Computed values

With transition-state theory on HSE06-D3(BJ)//r2SCAN+rVV10, we obtain for the ligand transfer F* + Si(CH3)4 → CH3* + SiF(CH3)3, which hands CH3 to a top Sc atom (originally bonded to 6 F) on ScF3(100) at its sixfold site (1.62 nm² cell) (remark: r2SCAN+rVV10 missed its lab check on barriers; the products lie above the transition state) a log10 k (k in s⁻¹) at 150 °C, starting from the adsorbed state of -11.3, a log10 k (k in s⁻¹) at 250 °C, starting from the adsorbed state of -6.8 and a log10 k (k in s⁻¹) at 350 °C, starting from the adsorbed state of -3.8. Calculations on the reaction O-SiMe2(OMe)* + O3 → O-SiMe(OMe)(OOOMe)* (oxidant's insertion; following O-H* + SiMe2(OMe)2 → O-SiMe2(OMe)* + MeOH; the grafted Si is bonded to one O of the surface) on α-cristobalite SiO2(101) with 4.9 single Si-OH groups per nm² (1.63 nm² cell) with transition-state theory on HSE06-D3(BJ)//r2SCAN+rVV10 (remark: not checked against measurements; a lower path may exist; one determinant describes ozone poorly) yield a log10 k (s⁻¹) for barrier crossing from the adsorbed state, 300 °C of 0.8 and a log10 k (s⁻¹) for barrier crossing from the adsorbed state, 400 °C of 2.5. Calculations on the etch step (*N)2(*NH)Si(NH2) + HF(g) → (*N)2(*NH)SiF + NH3(g) (HF replacing NH2) on a-Si3N4 surface at coverages of 4.3 nm⁻² for NH2 and 4.3 nm⁻² for NH (at the Si that starts bonded to N at 1.71, N at 1.71, N at 1.81 and N at 1.85 Å, whose 1.71 Å bond breaks, 1.16 nm² cell) with transition-state theory on r2SCAN+rVV10 (remark: this method missed its lab check on barriers; a proton is already shared or passed in the adsorbed state; its edge-sharing tetrahedra may be unusually reactive; one patch of a glass that a learned potential made; one site of one small amorphous model; other bonds change too; the surface is metastable, as it has a lower form) yield a log₁₀ of the surface reaction rate constant k (s⁻¹) from the adsorbed state at 25 °C of -5.5, a log₁₀ of the surface reaction rate constant k (s⁻¹) from the adsorbed state at 250 °C of 2.4 and a log₁₀ of the surface reaction rate constant k (s⁻¹) from the adsorbed state at 600 °C of 6.6. With transition-state theory on HSE06-D3(BJ)//r2SCAN+rVV10, we obtain for the reaction O-La(C5H5)2* + H2O → O-La(C5H5)(OH)* + CpH (co-reactant's ligand exchange; following O-H* + LaCp3 → O-La(C5H5)2* + CpH; the grafted La is bonded to one O and two OH of the surface) on hydroxylated hexagonal La2O3(0001) surface with 10.0 OH/nm² (1.20 nm² cell) (remark: r2SCAN+rVV10 missed its lab check on barriers; the barrier may be largely the molecule's release from another site; the products lie above the transition state; the reference surface relaxed to a lower form; the surface rearranged as it relaxed) a log10 k (s⁻¹) for barrier crossing from the adsorbed state, 400 °C of 7.3. Calculations on the reaction O-H* + TaF5 → O-TaF4* + HF (first ligand exchange) on hydroxylated monoclinic HfO2(-111), with 2.3 terminal OH and 2.3 bridging OH per nm² (1.31 nm² cell) with transition-state theory on RPBE//r2SCAN+rVV10 (remark: r2SCAN+rVV10 missed its lab check on barriers; a higher saddle may lie on the way; a lower path may exist; the products lie above the transition state) yield a log10 k for the surface reaction of the adsorbed reactant (k in s⁻¹, 100 °C) of -1.4, a log10 k for the surface reaction of the adsorbed reactant (k in s⁻¹, 200 °C) of 1.6, a log10 k for the surface reaction of the adsorbed reactant (k in s⁻¹, 300 °C) of 3.5 and a log10 k for the surface reaction of the adsorbed reactant (k in s⁻¹, 400 °C) of 4.8. With transition-state theory on ωB97M-V//r2SCAN+rVV10, we obtain for the reaction O-Ti(OiPr)3* → O-TiH(OiPr)2* + Me2C=O (β-hydride elimination; following O-H* + Ti(OiPr)4 → O-Ti(OiPr)3* + iPrOH; the grafted Ti is bonded to one O and one OH of the surface) on hydroxylated (001) surface of anatase TiO2, bearing 4.7 terminal OH groups per square nanometre (1.28 nm² cell) (remark: not checked against measurements; the products lie above the transition state; the saddle may be that of another motion) a log10 of the rate constant in s⁻¹ at 100 °C of -13.3, a log10 of the rate constant in s⁻¹ at 200 °C of -7.7, a log10 of the rate constant in s⁻¹ at 300 °C of -4.1 and a log10 of the rate constant in s⁻¹ at 400 °C of -1.5. Calculations on the reaction PHC(CH3)3* → PH* + H* + CH2C(CH3)2(g) (β-hydride elimination; the group's β H atom goes to a surface As atom that is three or more bonds from its site) at two bonded surface atoms (Ga-PHC(CH3)3 and As-H) on otherwise clean GaAs(110) (1.35 nm² cell) with transition-state theory on r2SCAN+rVV10 (remark: not checked against measurements; a higher saddle may lie on the way) yield a log10 of the rate constant in s⁻¹ at 400 °C of -4.6, a log10 of the rate constant in s⁻¹ at 550 °C of -1.3 and a log10 of the rate constant in s⁻¹ at 700 °C of 1.0. With transition-state theory on rev-vdW-DF2//r2SCAN+rVV10, we obtain for the reaction Mg(C5H5)2(g) → MgC5H5* + C5H5* (dissociative adsorption; MgC5H5 goes to the N atom and C5H5 to the Ga atom) at two top atoms that face each other across a trough (bare Ga and bare N) on GaN(10-10) surface without adsorbates (1.32 nm² cell) (remark: r2SCAN+rVV10 missed its lab check on barriers; a higher saddle may lie on the way; a lower path may exist; crowded by its periodic images; the saddle covers only a later part of the step) a log10[k(700 °C)/s⁻¹], starting from the first state of the path of 10.9, a log10[k(900 °C)/s⁻¹], starting from the first state of the path of 11.3 and a log10[k(1100 °C)/s⁻¹], starting from the first state of the path of 11.5. Calculations on the etch step (*Ge)3Ge(OH) + H2O(g) + H2O(g) → (*Ge)2Ge(OH)2 + *GeH + H2O(g) (H2O breaking the Ge-Ge back bond, with a second H2O as the proton's relay) on (111) surface of germanium with every outermost atom terminated by a single hydrogen atom (1.25 nm² cell) with transition-state theory on HSE06-D3(BJ)//r2SCAN+rVV10 (remark: r2SCAN+rVV10 missed its lab check on barriers) yield a log₁₀ of the surface reaction rate constant k (s⁻¹) from the adsorbed state at 25 °C of -34.4, a log₁₀ of the surface reaction rate constant k (s⁻¹) from the adsorbed state at 250 °C of -14.9 and a log₁₀ of the surface reaction rate constant k (s⁻¹) from the adsorbed state at 600 °C of -4.5. With transition-state theory on RPBE//r2SCAN+rVV10, we obtain for the reaction AlMe3 → AlMe2* + Me* (dissociative adsorption) on bare Ta(110) facet (1.23 nm² cell) (remark: r2SCAN+rVV10 missed its lab check on barriers; a barrierless path may exist; a lower path may exist) a log10 k (s⁻¹) for barrier crossing from the adsorbed state, 100 °C of 9.3, a log10 k (s⁻¹) for barrier crossing from the adsorbed state, 200 °C of 10.0, a log10 k (s⁻¹) for barrier crossing from the adsorbed state, 300 °C of 10.5 and a log10 k (s⁻¹) for barrier crossing from the adsorbed state, 400 °C of 10.9. Calculations on the etch step *ReF4 + *F → ReF5(g) (the Re is an adatom, and takes F from the terrace) on Re(0001) with 3.8 F per nm² on its terrace (1.05 nm² cell) with transition-state theory on RPBE//r2SCAN+rVV10 (remark: not checked against measurements; the products lie above the transition state) yield a log10 of the rate constant for crossing the barrier (in s⁻¹) at 25 °C of -7.7, a log10 of the rate constant for crossing the barrier (in s⁻¹) at 250 °C of 0.7 and a log10 of the rate constant for crossing the barrier (in s⁻¹) at 600 °C of 5.2. With transition-state theory on RPBE//r2SCAN+rVV10, we obtain for the etch step (*Si)(*SiH)Si(OH)2 + H2O(g) + H2O(g) → (*Si)Si(OH)3 + *SiH2 + H2O(g) (H2O breaking the Si-Si chain bond, with a second H2O as the proton's relay; once the site has reacted with 1 H2O) on (110) surface of silicon with every outermost atom terminated by a single hydrogen atom (1.25 nm² cell) (remark: r2SCAN+rVV10 missed its lab check on barriers) a log₁₀ of the surface reaction rate constant k (s⁻¹) from the adsorbed state at 25 °C of -26.2, a log₁₀ of the surface reaction rate constant k (s⁻¹) from the adsorbed state at 250 °C of -10.2 and a log₁₀ of the surface reaction rate constant k (s⁻¹) from the adsorbed state at 600 °C of -1.7. Calculations on the reaction O-SiH2(NHtBu)* + H2O → O-SiH2(OH)* + tBuNH2 (co-reactant's ligand exchange; following O-H* + SiH2(NHtBu)2 → O-SiH2(NHtBu)* + tBuNH2; the grafted Si is bonded to one O of the surface) on hydroxylated α-phase Al2O3(0001) at 15.3 bridging OH per nm² (1.37 nm² cell) with transition-state theory on HSE06-D3(BJ)//r2SCAN+rVV10 (remark: r2SCAN+rVV10 missed its lab check on barriers) yield a log10 k for the surface reaction of the adsorbed reactant (k in s⁻¹, 300 °C) of 2.3 and a log10 k for the surface reaction of the adsorbed reactant (k in s⁻¹, 400 °C) of 3.7. Calculations on the reaction H2 → H* + H* (dissociative adsorption) on RuO2(110) surface without adsorbates (1.18 nm² cell) with transition-state theory on r2SCAN+rVV10 (remark: this method missed its lab check on barriers; r2SCAN+rVV10's magnetism here may be an artefact) yield a log10 k (s⁻¹) for barrier crossing from the adsorbed state, 300 °C of 9.6 and a log10 k (s⁻¹) for barrier crossing from the adsorbed state, 400 °C of 10.0. With transition-state theory on rev-vdW-DF2//r2SCAN+rVV10, we obtain for the reaction O-Ti(NMe2)3* + H2O → O-Ti(NMe2)2(OH)* + HNMe2 (co-reactant's ligand exchange; following O-H* + Ti(NMe2)4 → O-Ti(NMe2)3* + HNMe2; the grafted Ti is bonded to two O and one OH of the surface) on hydroxylated monoclinic ZrO2(001), with 7.5 bridging OH per nm² (1.07 nm² cell) (remark: r2SCAN+rVV10 missed its lab check on barriers; a higher saddle may lie on the way; a lower path may exist; the barrier may be largely the molecule's release from another site) a log10 k for the surface reaction of the adsorbed reactant (k in s⁻¹, 300 °C) of -0.7 and a log10 k for the surface reaction of the adsorbed reactant (k in s⁻¹, 400 °C) of 1.4. Calculations on the reaction H* + H* → H2(g) (recombinative desorption) at two top atoms that face each other across a trough (Ge-H and Sn-H) on hydrogen-passivated germanium (110) surface (1.36 nm² cell) with transition-state theory on HSE06-D3(BJ)//r2SCAN+rVV10 (remark: r2SCAN+rVV10 missed its lab check on barriers) yield a log10 of the rate constant in s⁻¹ at 300 °C of 2.0, a log10 of the rate constant in s⁻¹ at 400 °C of 3.9 and a log10 of the rate constant in s⁻¹ at 500 °C of 5.3. With transition-state theory on r2SCAN+rVV10, we obtain for the reaction Me* + H* → CH4 (ligand's removal by adsorbed hydrogen; following CH4 → Me* + H*) on bare Co(0001) facet (0.84 nm² cell) (remark: not checked against measurements; a higher saddle may lie on the way) a log10 of the rate constant in s⁻¹ at 100 °C of -2.8, a log10 of the rate constant in s⁻¹ at 200 °C of 0.7, a log10 of the rate constant in s⁻¹ at 300 °C of 3.0 and a log10 of the rate constant in s⁻¹ at 400 °C of 4.7. Calculations on the reaction OMe* → H2C=O* + H* (ligand's decomposition on a metal; following MeOH → OMe* + H) on bare Al(111) (1.10 nm² cell) with transition-state theory on RPBE//r2SCAN+rVV10 yield a log10 of the rate constant in s⁻¹ at 100 °C of -10.8, a log10 of the rate constant in s⁻¹ at 200 °C of -5.9, a log10 of the rate constant in s⁻¹ at 300 °C of -2.7 and a log10 of the rate constant in s⁻¹ at 400 °C of -0.4. With transition-state theory on HSE06-D3(BJ)//r2SCAN+rVV10, we obtain for the ligand transfer F* + HfCl4 → Cl* + HfFCl3, which hands Cl to a top La atom (originally bonded to 9 F) on LaF3(0001) surface (1.33 nm² cell) (remark: r2SCAN+rVV10 missed its lab check on barriers; a higher saddle may lie on the way; a lower path may exist; the products lie above the transition state) a log10 k (k in s⁻¹) at 150 °C, starting from the adsorbed state of 7.1, a log10 k (k in s⁻¹) at 250 °C, starting from the adsorbed state of 8.2 and a log10 k (k in s⁻¹) at 350 °C, starting from the adsorbed state of 8.9. Calculations on the reaction N2H4(g) → N2H3* + H* (dissociative adsorption; N2H3 goes to the Al adatom and H to the N rest atom) at an adatom and the nearest rest atom (bare Al and bare N) on clean AlN(000-1)-(2×2) with Al adatoms (1.00 nm² cell) with transition-state theory on HSE06-D3(BJ)//r2SCAN+rVV10 (remark: r2SCAN+rVV10 missed its lab check on barriers) yield a log10 k (s⁻¹) for barrier crossing from the adsorbed state, 1100 °C of 10.8, a log10 k (s⁻¹) for barrier crossing from the adsorbed state, 1350 °C of 11.1 and a log10 k (s⁻¹) for barrier crossing from the adsorbed state, 1600 °C of 11.3. Calculations on the etch step *RuOCl + *Cl → RuOCl2(g) (the Ru is an adatom, and takes Cl from the terrace) on Ru(10-10) with 6.5 Cl per nm² on its terrace (0.92 nm² cell) with transition-state theory on r2SCAN+rVV10 (remark: not checked against measurements; r2SCAN+rVV10's magnetism here may be an artefact; the products lie above the transition state; the saddle may be that of another motion) yield a log10 of the rate constant for crossing the barrier (in s⁻¹) at 25 °C of 6.1, a log10 of the rate constant for crossing the barrier (in s⁻¹) at 250 °C of 9.2 and a log10 of the rate constant for crossing the barrier (in s⁻¹) at 600 °C of 10.8.